Calculated properties

## orthorhombic CaGe6Pt2Sr (Amm2)
hybrid DFT (HSE06) results
volume: 20.2 Å³ per atom

## orthorhombic Al5NbPtTi (Pmm2)
AM05 results
volume: 15.4 Å³ per atom